At the GGA-PBEsol level, the band of the O-H stretch of hydrogen-bonded OH2 bonded to Y (one mode per cell) at the reacting site before the step Y-O-H* + HfCl4 → Y-O-HfCl3* + HCl (earlier: YCp3 binds at O-H and loses Cp as CpH, then H2O replaces the grafted group's Cp with OH, releasing CpH (twice)) on hydroxylated α-cristobalite SiO2(101) (single silanols, 4.9 OH/nm²) (in-plane cell area of 1.6 nm²) (remark: one OH had gained or lost an atom beforehand, which the equation doesn't show) shows an average bond length for the stretching mode of 1.023 Å. At the r²SCAN+rVV10 level, the band of the antisymmetric C-H stretch of CH2 bonded to C and Ir (one mode per cell) at the reacting site after the step Pt(MeCp)Me3 → C9H15Pt* + H* (Pt(MeCp)Me3 dissociates at a C-H bond of the ring's methyl) on clean (111) surface of iridium (in-plane cell area of 1.0 nm²) (remark: the product may have lower forms) shows an average bond length for the stretching mode of 1.089 Å and a bond-projected interatomic force constant in Cartesian coordinates of 31.0 eV/Å². At the rev-vdW-DF2 level, the band of the antisymmetric N-H stretch of NH2 bonded to Si (one mode per cell) at the reacting site after the step N-H* + HfCl4 → N-HfCl3* + HCl on NH2/NH-terminated β-Si3N4(0001) (6.0 NH2 nm⁻², 6.0 NH nm⁻²) (in-plane cell area of 1.5 nm²) (remark: the product may have lower forms) shows an average bond length for the stretching mode of 1.018 Å. According to r²SCAN+rVV10, the band of the symmetric Si-O stretch of O bonded to C and Si (mixed with the skeletal bend at Si bonded to C and three O; the higher in wavenumber of 2 such; one mode per cell) at the reacting site after the step O-H* + SiPh(OMe)3 → O-SiPh(OMe)2* + MeOH on hydroxylated α-Al2O3(0001), with 15.3 bridging OH per nm² (1.4 nm² cell) (remark: the product may have lower forms) has an average bond length for the stretching mode of 1.653 Å, a bond-projected interatomic force constant in Cartesian coordinates of 21.7 eV/Å² and a band composition (share of the assigned motion) of 34 %.